Relaxed structures from a DFT study of interstitial B at the 1/2⟨110⟩ edge dislocation in Ag (Fm-3m)

They can include metastable forms and reference structures, such as a clean host or a free molecule. Learned potentials proposed many of the starting structures, and made any amorphous part.

The defect in the perfect supercell (Ag288B), relaxed in PBEsol with the first 44 atoms held:
289
Lattice="22.9323 0 0 11.4661 21.0646 0 0 0 9.93" pbc="T T T"
Ag 14.333 0 0
Ag 11.466 7.022 0
Ag 14.333 7.022 0
Ag 17.199 7.022 0
Ag 25.799 14.043 0
Ag 14.333 4.681 1.655
Ag 22.932 11.703 1.655
Ag 25.799 11.703 1.655
Ag 28.665 11.703 1.655
Ag 25.799 18.724 1.655
Ag 12.899 7.022 2.483
Ag 15.766 7.022 2.483
Ag 24.366 14.043 2.483
Ag 27.232 14.043 2.483
Ag 14.333 2.341 3.31
Ag 8.6 9.362 3.31
Ag 20.066 9.362 3.31
Ag 25.799 16.384 3.31
Ag 12.899 4.681 4.138
Ag 15.766 4.681 4.138
Ag 24.366 11.703 4.138
Ag 27.232 11.703 4.138
Ag 14.333 0 4.965
Ag 11.466 7.022 4.965
Ag 14.333 7.022 4.965
Ag 17.199 7.022 4.965
Ag 25.799 14.043 4.965
Ag 14.333 4.681 6.62
Ag 22.932 11.703 6.62
Ag 25.799 11.703 6.62
Ag 28.665 11.703 6.62
Ag 25.799 18.724 6.62
Ag 12.899 7.022 7.448
Ag 15.766 7.022 7.448
Ag 24.366 14.043 7.448
Ag 27.232 14.043 7.448
Ag 14.333 2.341 8.275
Ag 8.6 9.362 8.275
Ag 20.066 9.362 8.275
Ag 25.799 16.384 8.275
Ag 12.899 4.681 9.103
Ag 15.766 4.681 9.103
Ag 24.366 11.703 9.103
Ag 27.232 11.703 9.103
Ag 5.752 0.01 0.003
Ag 8.614 0.004 0
Ag 11.473 0.003 0.001
Ag 17.191 0.002 0.003
Ag 20.049 0.002 0.003
Ag 22.911 0.008 0.008
Ag 8.602 7.027 0.001
Ag 20.062 7.026 0.002
Ag 8.599 14.044 0
Ag 11.465 14.028 0.008
Ag 14.334 14.029 0.01
Ag 17.202 14.031 0.006
Ag 28.664 14.042 0
Ag 2.865 0.079 0.091
Ag 7.177 2.346 0.825
Ag 10.039 2.344 0.83
Ag 12.901 2.343 0.829
Ag 15.762 2.342 0.83
Ag 18.623 2.345 0.834
Ag 21.485 2.348 0.829
Ag 1.415 2.375 0.831
Ag 4.314 2.374 0.829
Ag 7.167 9.365 0.828
Ag 10.034 9.364 0.83
Ag 12.899 9.358 0.832
Ag 15.766 9.359 0.831
Ag 18.631 9.363 0.83
Ag 21.498 9.364 0.827
Ag 24.364 9.368 0.824
Ag 27.232 9.368 0.824
Ag 10.029 16.382 0.828
Ag 18.636 16.385 0.823
Ag 21.503 16.384 0.822
Ag 24.368 16.383 0.826
Ag 27.232 16.382 0.826
Ag 30.096 16.383 0.826
Ag 12.893 16.355 0.857
Ag 15.773 16.358 0.853
Ag 2.866 4.699 1.646
Ag 5.74 4.696 1.651
Ag 8.604 4.684 1.658
Ag 11.469 4.684 1.656
Ag 17.195 4.684 1.658
Ag 20.058 4.685 1.66
Ag 22.923 4.696 1.652
Ag 8.599 11.703 1.655
Ag 11.467 11.699 1.661
Ag 14.333 11.696 1.663
Ag 17.199 11.699 1.661
Ag 20.067 11.703 1.655
Ag 11.436 18.721 1.674
Ag 14.333 18.722 1.663
Ag 17.229 18.722 1.673
Ag 20.085 18.726 1.657
Ag 22.942 18.725 1.653
Ag 28.657 18.723 1.654
Ag 31.514 18.725 1.659
Ag 1.415 0.009 2.503
Ag 4.316 0.009 2.501
Ag 7.184 0.004 2.476
Ag 10.045 0.004 2.483
Ag 12.903 0.002 2.483
Ag 15.761 0 2.484
Ag 18.619 0.001 2.486
Ag 21.479 0.003 2.479
Ag 4.3 7.033 2.475
Ag 7.169 7.025 2.482
Ag 10.035 7.023 2.483
Ag 18.63 7.023 2.483
Ag 21.496 7.025 2.482
Ag 24.364 7.032 2.475
Ag 10.03 14.042 2.482
Ag 12.9 14.032 2.499
Ag 15.766 14.034 2.499
Ag 18.635 14.042 2.481
Ag 21.503 14.042 2.48
Ag 30.095 14.042 2.48
Ag 2.865 2.344 3.292
Ag 8.606 2.342 3.313
Ag 11.469 2.344 3.312
Ag 17.195 2.342 3.315
Ag 20.058 2.343 3.317
Ag 5.744 2.351 3.3
Ag 22.919 2.35 3.304
Ag 5.733 9.365 3.308
Ag 11.466 9.36 3.313
Ag 14.334 9.358 3.314
Ag 17.2 9.36 3.313
Ag 22.932 9.365 3.307
Ag 25.798 9.367 3.306
Ag 11.456 16.374 3.32
Ag 14.334 16.381 3.328
Ag 17.213 16.375 3.316
Ag 20.074 16.382 3.304
Ag 22.937 16.382 3.305
Ag 28.663 16.381 3.308
Ag 31.526 16.382 3.307
Ag 4.299 4.693 4.122
Ag 7.169 4.683 4.138
Ag 10.036 4.683 4.14
Ag 18.629 4.683 4.141
Ag 21.496 4.683 4.139
Ag 24.366 4.691 4.121
Ag 7.164 11.701 4.137
Ag 10.03 11.699 4.138
Ag 12.9 11.691 4.145
Ag 15.768 11.692 4.145
Ag 18.636 11.7 4.138
Ag 21.502 11.702 4.137
Ag 12.883 18.716 4.12
Ag 15.785 18.716 4.118
Ag 18.653 18.722 4.141
Ag 21.513 18.723 4.134
Ag 24.371 18.724 4.136
Ag 27.229 18.723 4.137
Ag 30.087 18.721 4.137
Ag 32.948 18.721 4.144
Ag 5.764 0.004 4.947
Ag 22.902 0.003 4.947
Ag 2.867 0.002 4.958
Ag 8.618 0 4.961
Ag 11.475 0.002 4.966
Ag 17.19 0 4.967
Ag 20.047 -0.001 4.964
Ag 5.732 7.025 4.96
Ag 8.6 7.021 4.965
Ag 20.065 7.021 4.965
Ag 22.933 7.026 4.959
Ag 25.799 7.029 4.957
Ag 8.595 14.041 4.963
Ag 11.459 14.029 4.97
Ag 14.334 14.025 4.974
Ag 17.209 14.029 4.968
Ag 20.073 14.04 4.961
Ag 22.936 14.041 4.963
Ag 28.663 14.041 4.965
Ag 7.171 2.342 5.793
Ag 10.036 2.342 5.795
Ag 12.9 2.342 5.794
Ag 15.764 2.341 5.794
Ag 18.628 2.341 5.798
Ag 21.495 2.34 5.797
Ag 1.427 2.367 5.767
Ag 4.306 2.368 5.764
Ag 7.165 9.361 5.79
Ag 10.033 9.36 5.793
Ag 12.9 9.356 5.796
Ag 15.767 9.357 5.796
Ag 18.633 9.36 5.793
Ag 21.501 9.362 5.79
Ag 24.366 9.366 5.789
Ag 27.233 9.367 5.788
Ag 15.785 16.349 5.789
Ag 10.023 16.378 5.795
Ag 12.886 16.351 5.792
Ag 18.647 16.377 5.791
Ag 21.509 16.38 5.786
Ag 24.37 16.382 5.79
Ag 27.231 16.381 5.791
Ag 30.093 16.38 5.79
Ag 14.335 18.646 6.53
Ag 2.866 4.696 6.61
Ag 5.734 4.696 6.613
Ag 8.6 4.681 6.62
Ag 11.468 4.683 6.621
Ag 17.198 4.682 6.622
Ag 20.065 4.68 6.622
Ag 22.93 4.694 6.614
Ag 8.597 11.698 6.619
Ag 11.466 11.693 6.624
Ag 14.334 11.691 6.628
Ag 17.202 11.695 6.624
Ag 20.069 11.698 6.619
Ag 11.448 18.715 6.617
Ag 17.221 18.716 6.612
Ag 20.083 18.723 6.617
Ag 22.941 18.723 6.617
Ag 28.659 18.721 6.619
Ag 31.518 18.72 6.62
Ag 7.204 0.006 7.445
Ag 10.049 0.002 7.448
Ag 12.904 0.001 7.449
Ag 15.76 0 7.449
Ag 18.614 0 7.449
Ag 21.458 0.004 7.448
Ag 1.341 0.07 7.401
Ag 4.388 0.071 7.402
Ag 4.301 7.033 7.441
Ag 7.168 7.026 7.446
Ag 10.032 7.02 7.446
Ag 18.633 7.02 7.447
Ag 21.498 7.026 7.446
Ag 24.365 7.032 7.441
Ag 10.026 14.031 7.448
Ag 18.642 14.032 7.445
Ag 21.504 14.041 7.445
Ag 30.095 14.04 7.447
Ag 12.898 14.027 7.456
Ag 15.769 14.028 7.456
Ag 8.613 2.347 8.277
Ag 11.471 2.343 8.276
Ag 17.193 2.342 8.279
Ag 20.051 2.346 8.281
Ag 2.865 2.365 8.265
Ag 5.755 2.372 8.272
Ag 22.909 2.37 8.276
Ag 5.735 9.368 8.274
Ag 11.465 9.357 8.277
Ag 14.333 9.357 8.279
Ag 17.201 9.358 8.278
Ag 22.931 9.367 8.272
Ag 25.799 9.368 8.271
Ag 11.444 16.352 8.278
Ag 14.335 16.36 8.285
Ag 17.223 16.355 8.274
Ag 20.081 16.379 8.269
Ag 22.938 16.382 8.271
Ag 28.66 16.382 8.274
Ag 31.519 16.378 8.273
B 14.33 19.895 8.275
Ag 4.301 4.697 9.094
Ag 7.174 4.694 9.102
Ag 10.037 4.685 9.103
Ag 18.627 4.684 9.105
Ag 21.49 4.693 9.105
Ag 24.363 4.697 9.094
Ag 7.167 11.705 9.104
Ag 10.031 11.698 9.104
Ag 12.899 11.691 9.109
Ag 15.767 11.693 9.109
Ag 18.634 11.699 9.104
Ag 21.499 11.704 9.103
Ag 12.81 18.652 9.15
Ag 15.857 18.657 9.148
Ag 18.673 18.721 9.102
Ag 21.517 18.725 9.101
Ag 24.371 18.724 9.101
Ag 27.228 18.723 9.101
Ag 30.083 18.723 9.102
Ag 32.927 18.718 9.105
Ag 5.734 7.031 9.926
Ag 22.93 7.03 9.926
Ag 25.798 7.034 9.923
Ag 20.067 14.044 9.928
Ag 22.934 14.043 9.929
